DFT results

ScAuGe (F-43m)
functional: TASK
calculated lowest direct bandgap: 1.176 eV

monoclinic ZrSrSi2O7 (No. 5)
functional: r2SCAN50
calculated lowest direct bandgap: 10.12 eV

wurtzite AlAs (P63mc), +2.4% uniaxial strain along [0001]
functional: r2SCAN meta-GGA
calculated lowest direct bandgap: 2.321 eV
experimental value: unstrained AlAs (zinc blende, F-43m): smallest direct gap 3.03 eV (300 K)

orthorhombic PtRb2Se2 (No. 71)
functional: GLLB-SC
calculated lowest direct bandgap: 2.608 eV